Simulation summary

When Ag2Co3 (space group R-3m) (on the lattice of Ag2Cu3) is calculated with PBEsol, the average DOS within approximately ±0.2 eV of the Fermi level is 0.947 states/eV per atom, the spin polarization around the Fermi energy is -69.22 % and the maximum spin magnetic moment on a single atom is 1.783 μ_B. We ran MS2 on NbCrAlC (space group P$\bar{6}$m2, hexagonal) and found that its average DOS within approximately ±0.2 eV of the Fermi level is 0.537 states/eV per atom. When Ta$_2$VC$_3$ (space group I4/mmm, tetragonal) is calculated with revTPSS, the average DOS within approximately ±0.2 eV of the Fermi level is 0.391 states/eV per atom. We ran LDA on Ta$_4$C$_5$ (space group I4/m, tetragonal) (-1% biaxial strain in the (001) plane) and found that its average DOS within approximately ±0.2 eV of the Fermi level is 0.388 states/eV per atom. When CoCu (space group Cmmm, orthorhombic) is calculated with PBEsol, the average DOS within approximately ±0.2 eV of the Fermi level is 1.012 states/eV per atom, the average band velocity magnitude at E$_F$ is 3.199 10⁵ m/s, the spin polarization around the Fermi energy is -66.46 % and the maximum spin magnetic moment on a single atom is 1.637 μ_B. When TaWMoN$_3$ (space group P3m1, trigonal) (-1% biaxial strain in the (0001) plane) is calculated with PBEsol, the average DOS within approximately ±0.2 eV of the Fermi level is 0.491 states/eV per atom. We ran r2SCAN+rVV10 on TaNbRu$_2$Co$_2$ (space group Imm2, orthorhombic) and found that its average DOS within approximately ±0.2 eV of the Fermi level is 1.304 states/eV per atom. When B2 RuAl (space group Pm-3m) is calculated with LDA, the average DOS within approximately ±0.2 eV of the Fermi level is 0.792 states/eV per atom and the average band velocity magnitude at E$_F$ is 5.585 10⁵ m/s. We ran LDA on AgAl (space group P$\bar{6}$m2, hexagonal) (+0.8% uniaxial strain along [0001]) and found that its average DOS within approximately ±0.2 eV of the Fermi level is 0.265 states/eV per atom and its average band velocity magnitude at E$_F$ is 9.793 10⁵ m/s. We ran PBEsol on GdPd$_3$ (space group Pm$\bar{3}$m, cubic) (remark: doubtful) and found that its average DOS within approximately ±0.2 eV of the Fermi level is 0.444 states/eV per atom and its spin polarization around the Fermi energy is -2.78 %. When HfZrC2 (space group P4/mmm) is calculated with rSCAN, the average DOS within approximately ±0.2 eV of the Fermi level is 0.119 states/eV per atom. We ran LDA (VWN) on MoN (space group P63/mmc) and found that its average DOS within approximately ±0.2 eV of the Fermi level is 0.395 states/eV per atom.